## SiO2 (C2), -3% strain applied along the [010] axis
optB88-vdW results
remark: doubtful
m_h* (harmonic average over directions): 4.679 mₑ

## SrLi2GeS4 (I-42m), (001) biaxial strain, ε_∥ = +1.6%, ε_⊥ = 0
DFT (LDA) results
m_h* (harmonic average over directions): 0.720 mₑ
energy relative to the unstrained structure: 3.613 meV/atom
average in-plane stress (σ_xx + σ_yy)/2 (tensile > 0): 1.895 GPa

## AlGa2N3 (Cmc21)
DFT-PBEsol results
m_h* (harmonic average over directions): 0.539 mₑ

## Pb2SnTiO6 (P4mm)
DFT-PBE results
m_h* (harmonic average over directions): 0.665 mₑ

## Zr2Pb3O7 (I4/mmm)
r²SCAN+rVV10 results
m_h* (harmonic average over directions): 0.554 mₑ

## Ca2PI (R-3m)
DFT-PBE results
m_h* (harmonic average over directions): 0.692 mₑ

## ZrTi3O8 (Cmmm), +3% shear strain between [100] and [010]
RPBE results
m_h* (harmonic average over directions): 3.129 mₑ
energy relative to the unstrained structure: 1.190 meV/atom
shear stress τ: 1.192 GPa

## PtSnS2Se2 (P-3m1)
PBE+D3(BJ) results
remark: doubtful: the gap is so narrow that the bands may be inverted
m_h* (harmonic average over directions): 0.782 mₑ

## NbTaO5 (P21/m), [100]–[010] shear strain: +3.38%
DFT-PBE results
m_h* (harmonic average over directions): 2.244 mₑ

## Ir3CoHf4Sb4 (P-43m), +3% strain applied along the [111] axis
DFT-r2SCAN results
m_h* (harmonic average over directions): 0.308 mₑ
energy relative to the unstrained structure: 11.30 meV/atom
stress along the uniaxial loading direction (positive for tension): 5.928 GPa

## MoAl6O12 (R-3), [11-20]–[1-100] shear strain: +1.12%
DFT-PBEsol results
remark: doubtful
m_h* (harmonic average over directions): 0.990 mₑ

## AlLuLa2O6 (C2/m)
DFT-r2SCAN results
m_h* (harmonic average over directions): 1.385 mₑ